Computed values

Within r²SCAN, Sn at infinite dilution in orthorhombic CeRhAl (Pnma, orthorhombic) (remark: it replaces Al) is found to have a solution enthalpy at the solid solubility limit of 0.22 eV and a volume change of 7.5 Å³ per solute atom. Within r²SCAN, As at infinite dilution in hexagonal Ti₅Ge₃ (P6₃/mcm, hexagonal) (remark: it replaces Ge) is found to have a solution enthalpy at the solid solubility limit of 0.01 eV and a volume change of -0.9 Å³ per solute atom. A dilute Cu solute in Cr2AlC MAX phase (P63/mmc) was studied in r²SCAN (remark: it replaces Al), where its solution enthalpy at the solid solubility limit equals 0.63 eV and its volume change equals -0.9 Å³ per solute atom. Within r²SCAN, Zn at infinite dilution in rhombohedral Sc₈C₄N (R3̄m, rhombohedral) (remark: it replaces C) is found to have a solution enthalpy at the solid solubility limit of 1.08 eV and a volume change of 14.6 Å³ per solute atom. Within r²SCAN, a dilute oxygen substitutional on carbon (OC) in orthorhombic Mo₂C (Pbcn, orthorhombic) is found to have a solution enthalpy at the solid solubility limit of 1.90 eV and a volume change of 0.2 Å³ per solute atom. Zn at infinite dilution in tetragonal LaAlGe (I4₁md, tetragonal) was studied in r²SCAN (remark: it replaces Al), where its solution enthalpy at the solid solubility limit equals -0.15 eV and its volume change equals -1.4 Å³ per solute atom. A dilute Al solute in Hf3Te2 (I4/mmm) was studied in r²SCAN+rVV10 (remark: it replaces Hf), where its solution enthalpy at the solid solubility limit equals 1.34 eV and its volume change equals -4.6 Å³ per solute atom. Si at infinite dilution in tetragonal Cu₂ZnGeTe₄ (I4̄2m, tetragonal) was studied in r²SCAN+rVV10 (remark: it replaces Ge), where its solution enthalpy at the solid solubility limit equals 0.03 eV and its volume change equals -4.9 Å³ per solute atom.